Pb3Zn2Se5 in C2/m was studied in PBEsol, where its K0 equals 19 GPa.
CuSbAs2 in I-42d was studied in MACE-MPA-0 (machine-learned potential), where its GH equals 17.10 GPa, its Young's modulus (Voigt–Reuss–Hill average) equals 47.01 GPa, its C11 equals 75.94 GPa, its C12 equals 54.86 GPa, its C13 equals 54.98 GPa and its C33 equals 81.45 GPa.
ordered AgGa0.5Al0.5O2 in P-6m2 was studied in TASK, where its theoretical minimum vertical band gap equals 3.110 eV.
Ni3In in Pm-3m (+1.2% strain applied along the [001] axis) was studied in PBEsol, where its mean density of states in a window of roughly ±0.2 eV centred on EF equals 1.038 states/eV per atom, its avg. Fermi velocity vF equals 2.299 10⁵ m/s, its spin polarisation in the vicinity of the Fermi level equals -46.44 %, its maximum spin magnetic moment on a single atom equals 0.252 Bohr magnetons, its elastic strain energy equals 0.653 meV per atom and its σ (uniaxial, tension positive) equals 1.359 GPa.
HfZr2C3 in P3m1 (ε_biax = +1.6% in the (0001) plane) was studied in RS-DDH, where its theoretical Eg equals 0.74 eV.
Co2C in Pnnm (ε_biax = -2.25% in the (001) plane) was studied in WC, where its mean density of states in a window of roughly ±0.2 eV centred on EF equals 0.890 states/eV per atom, its elastic strain energy equals 13.17 meV per atom and its ⟨σ∥⟩ (tension positive) equals -10.94 GPa.
W2Se3Te in P3m1 (-1.5% biaxial strain in the (0001) plane) was studied in rVV10, where its volume equals 22.1 Å^3/atom.
Within HSE06, MgAg2SiSe4 in I-42m is found to have a formation energy from the elements of -0.62 eV per atom.
Ti2MoVN4 in P3m1 was studied in LDA, where its magnetization M equals 0.00 μB per atom.
CdWN2 in P63mc was studied in r2SCAN, where its lowest zone-center optical phonon frequency (negative if imaginary) equals 32.47 cm-1.
IrCu3 in Pm-3m was studied in r2SCAN, where its formation energy from the elements equals 0.11 eV per atom.
Within HSE06, ordered MgSiP1.5As0.5 in C2 is found to have a theoretical minimum vertical band gap of 1.949 eV.
Within HSE06, ordered In0.5Ga0.25Al0.25P in I-42m is found to have a theoretical minimum vertical band gap of 2.194 eV.
Within r²SCAN+SOC, HgAu5Cu2 in I4/mmm is found to have a formation energy from the elements of 0.00 eV per atom.
Cd2ZnSe2Te in P3m1 was studied in r2SCAN, where its electron effective mass equals 0.10 m_e.
Within SCAN, LiAu in P4/nmm (4 + 4 superlattice) is found to have a mean density of states in a window of roughly ±0.4 eV centred on EF of 0.303 states/eV per atom.
Within PBEsol, MgSc2Zr in P4mm is found to have a direction-averaged resistivity scaling figure of merit (ρ0λ) of 17.14 10⁻¹⁶ Ω m², an in-plane ρλ product of 13.22 10⁻¹⁶ Ω m², a product of resistivity and electron mean free path along the c direction of 42.15 10⁻¹⁶ Ω m², a νH of 0.271, a longitudinal wave speed cL in a polycrystal of 5.266 km s⁻¹ and a transverse sound velocity vt of the polycrystalline aggregate of 2.952 km s⁻¹.
MgBeSi2P4 in I-4 was studied in r2SCAN, where its volume equals 18.8 Å^3/atom.
YPdAg4 in F-43m was studied in PBEsol, where its K0 equals 114 GPa.
Li2CaSi in F-43m was studied in PET-OMat-S (machine-learned potential), where its volume equals 19.9 Å^3/atom.
Within r²SCAN+D3(BJ)-ATM, WMoSiN in Pmm2 is found to have a formation energy from the elements of -0.15 eV per atom.
Within TM, SrHfV2O8 in P-3m1 is found to have a volume of 15.5 Å^3/atom.
Cu2HfP2 in P-3m1 was studied in PBEsol (remark: without LO-TO splitting), where its highest optical phonon frequency at Γ equals 357 cm-1.
Within PBEsol, ZrTa2Al4 in I4/mmm is found to have a K0 of 143 GPa.
Within GFN1-xTB (tight binding), B2PAs in P-4m2 (+1.5% biaxial strain parallel to (100), zero out-of-plane strain) (remark: without LO-TO splitting) is found to have a highest optical phonon frequency at Γ of 721 cm-1.
Within PBEsol, ordered SnS0.2Se0.6Te0.2 in R3m (+0.75% strain applied along the [0001] axis) is found to have a volume of 26.7 Å^3/atom.
SrSnTe2 in Cm was studied in PBEsol, where its harmonic mean of the directional hole effective masses equals 0.115 m_e.
Within r2SCAN, LuMoN3 in Ama2 is found to have a lowest zone-center optical phonon frequency (negative if imaginary) of 74.91 cm-1, a κl,avg (300 K) of 5.887 W/m·K and a mean κ_lat of the monoisotopic crystal at T = 300 K of 5.921 W/m·K.
Within HSE06, CdGe2As2 in R-3m (remark: doubtful: it includes the strain energy of another functional's geometry) is found to have a formation energy from the elements of 0.04 eV per atom.
TiNb2Ru3 in P4/mmm was studied in HSE06, where its volume equals 15.1 Å^3/atom.
AlVO4 in Cmcm was studied in GAM (remark: doubtful: it includes the strain energy of another functional's geometry), where its formation energy from the elements equals -2.12 eV per atom.
Ca4ZnO5 in I4 was studied in HSE06+BSE, where its RI at 589 nm (incl. excitons) equals 2.048.